Crystal  Symmetry  Case  Method  Remark  Result
MnAu₃  -  (0001) thin film, about 9 Å thick, with platinum in place of the outermost gold  GGA-PBEsol  doubtful  DOS near EF (about ±0.2 eV) 0.403 states/eV per atom; near-EF spin polarization 12.53 %
tetragonal TaNi₂Al₃  No. 123  (1 1 0) surface, 6.1 Å thick film  vdW-DF3-opt2  -  DOS near EF (about ±0.2 eV) 0.663 states/eV per atom
orthorhombic YScIr  No. 62  (0 1 0) surface, 12.7 Å thick film  MS-B86bl  -  DOS near EF (about ±0.2 eV) 0.886 states/eV per atom
MgZrSb  -  (100) thin film, slab thickness of about 11 Å, indexed in the ordered cell, Mg atoms nearest the surface replaced with Zn  r²SCAN  -  DOS near EF (about ±0.2 eV) 0.346 states/eV per atom
trigonal CoAu₃Al₆  No. 156  -  r²SCAN  -  DOS near EF (about ±0.2 eV) 0.185 states/eV per atom
Pt2Au  I4/mmm  (100) surface, 8.4 Å film  GGA-PBEsol  -  DOS near EF (about ±0.2 eV) 1.302 states/eV per atom
Au5Ag4In2  Pbam  (100) surface, 10.5 Å film  GGA-PBEsol  -  DOS near EF (about ±0.2 eV) 0.338 states/eV per atom
tetragonal Y₅PdIn₄  No. 123  (1 1 0) surface, 9.9 Å thick film  HSE  -  DOS near EF (about ±0.2 eV) 0.546 states/eV per atom